formula  symmetry  system  functional  remark  result
Ga2PN  P-4m2  P222 order  MACE-MPA-0 (machine-learned potential)  -  atomic volume 16.1 Å³/atom
Sb₄S₃Se₃  P2/m, no. 10  -  PET-OMAD-S+D3(BJ) (machine-learned potential)  without LO-TO splitting  top zone-centre optical mode 270 cm^-1
RuCu₂  Fm3̄m, no. 225  using the CoCu₂ cell parameters  r²SCAN  -  average band velocity magnitude at EF 2.923 10⁵ m/s; largest local magnetic moment (spin contribution) 1.511 μB
Sc₂InN₃  P3̄m1, no. 164  -  GGA-PBEsol  -  lowest optical phonon frequency at Γ (imaginary shown as negative) 119.8 cm^-1; mean electronic dielectric constant ε∞ 9.521; directionally averaged long-wavelength refractive index 3.086
BaSrCd4Si4  Cm  -  PET-OMat-S (machine-learned potential)  -  G_VRH 19.44 GPa; Hill-averaged Young's modulus 51.67 GPa; ν (Hill average) 0.329; polycrystalline longitudinal elastic wave velocity vl 3.739 km s⁻¹; transverse wave speed cT in a polycrystalline solid 1.889 km s⁻¹; Debye temperature from elastic wave velocities 218.6 K
NbSi2C2Sn  Imm2  at 3 GPa  AM05  -  density of states within about 0.2 eV of the Fermi energy 0.442 states/eV per atom
Sc₅AlN₆  C2/m, no. 12  -  GGA-PBE  doubtful: the gap is so narrow that the bands may be inverted  CBM effective mass 0.22 m0
indium monoselenide  -  free-standing 2D crystal, biaxial in-plane strain ε = +1.5%  PBE+D3(BJ)+SOC  -  direction-averaged hole mass mh (harmonic mean) 2.945 m0
In2PN  P-4m2  -  GGA-PBE  -  G_VRH 35.67 GPa; Hill-averaged Young's modulus 93.40 GPa; c11 141.8 GPa; c12 39.84 GPa; c13 65.29 GPa; c33 109.7 GPa
Cu₂Si  P6₃/mmc, no. 194  pressurized to 6 GPa  GGA-PBEsol  -  density of states within about 0.2 eV of the Fermi energy 0.272 states/eV per atom
hafnium phosphide  Fm3̄m, no. 225  -  GGA-PBEsol  -  density of states within about 0.2 eV of the Fermi energy 0.409 states/eV per atom; average band velocity magnitude at EF 8.883 10⁵ m/s
ZnGe₂O₃  P4/nmm, no. 129  -  vdW-DF2  doubtful: it includes the strain energy of another functional's geometry  formation energy per atom -1.21 eV per atom
GeSi7  R3m  +1.6% biaxial strain in the (0001) plane, other dimensions held  PET-OMat-S (machine-learned potential)  -  strain energy 6.917 meV atom⁻¹; mean in-plane stress (negative in compression) 3.204 GPa
Ga₃NPAs  P3m1, no. 156  -  GGA-PBE  -  density of states within about 0.2 eV of the Fermi energy 0.095 states/eV per atom
Sn₄Ge₂HfSiO₁₆  Fmmm, no. 69  -  GGA-PBE  -  CBM effective mass 0.22 m0
Ag₅Pd₃  I4/mmm, no. 139  -  GGA-PBE  -  theoretical density 10.63 g cm⁻³; average distance from each atom to its closest neighbor 2.862 Å; a 5.789 Å; c-axis length 8.004 Å; average Ag-site bond length (12 nearest neighbors) 2.873 Å
Mg₂ZnO₃  P6₃mc, no. 186  -  BLYP  doubtful: it includes the strain energy of another functional's geometry  formation energy per atom -2.45 eV per atom
GaAlSb2  Pmc21  -  GGA-PBEsol  -  atomic volume 28.9 Å³/atom
HfTiB₂  P2₁/m, no. 11  +1% biaxial strain parallel to (001), zero out-of-plane strain  DFT-LDA  -  density of states within about 0.2 eV of the Fermi energy 0.520 states/eV per atom; strain energy 3.861 meV atom⁻¹; mean in-plane stress (negative in compression) 5.269 GPa
ScPtSb  F4̄3m, no. 216  using the ScNiSb cell parameters  GGA-PBEsol  -  G_VRH 75.25 GPa; Hill-averaged Young's modulus 203.2 GPa; c11 309.6 GPa; c12 184.8 GPa; c44 85.30 GPa
CoZn₅O₆  Cm, no. 8  -  MACE-MPA-0 (machine-learned potential)  not the ground state  atomic volume 12.4 Å³/atom
Ba₃Hf₂SnO₉  P3̄m1, no. 164  -  MACE-MPA-0 (machine-learned potential)  -  lowest optical phonon frequency at Γ (imaginary shown as negative) 87.63 cm^-1
SnSi₃  P4̄m2, no. 115  +1% equibiaxial strain in (110)  GFN1-xTB (tight binding)  -  strain energy 1.566 meV atom⁻¹; mean in-plane stress (negative in compression) 1.032 GPa
CoNi₂Cu₄  Imm2, no. 44  +0.75% uniaxial deformation along [010]  GGA-PBE  -  a 2.497 Å; unit cell dimension b 3.663 Å; c-axis length 17.61 Å; theoretical density 8.876 g cm⁻³; average distance from each atom to its closest neighbor 2.476 Å; shortest Co–X distance (X in the first shell) 2.464 Å
HfTiN₂  P6̄m2, no. 187  -  rSCAN  doubtful  average band velocity magnitude at EF 4.222 10⁵ m/s
VAg₃  Pm3̄m, no. 221  -0.5% uniaxial deformation along [111]  GGA-PBE  -  magnetic moment 0.90 Bohr magnetons per atom
B2 nickel monoaluminide  Pm3̄m, no. 221  +1% uniaxial deformation along [111]  EAM (force field)  without LO-TO splitting  top zone-centre optical mode 275 cm^-1
Sn₃Ge₃N₈  R3, no. 146  -  PET-MAD-S 1.6 (machine-learned potential)  -  atomic volume 13.2 Å³/atom
Hg₃STe₂  P3m1, no. 156  +0.75% uniaxial deformation along [0001]  PBE+D3  without LO-TO splitting  top zone-centre optical mode 235 cm^-1
NaSc₂AuO₄  C2/m, no. 12  -1.6% uniaxial deformation along [100]  GGA-PBE  -  a 12.51 Å; unit cell dimension b 3.266 Å; c-axis length 5.618 Å; theoretical density 5.441 g cm⁻³; average distance from each atom to its closest neighbor 2.071 Å; shortest Sc–X distance (X in the first shell) 2.086 Å
Zn₅Se₃Te₂  Imm2, no. 44  +2% [001] uniaxial strain, lateral dimensions fixed  Stillinger-Weber (force field)  -  strain energy 3.147 meV atom⁻¹; uniaxial stress (+ tensile, − compressive) 1.989 GPa
wurtzite boron phosphide  P6₃mc, no. 186  -  GGA-PBE  -  ΔE relative to the ZB phase 11.00 meV atom⁻¹